First-principles data

## TiNbO4 (titanium niobium oxide) in #109, (110) surface, 7.1 Å thick layer
DFT-HSE06 results
calculated electronic band gap: 0.00 eV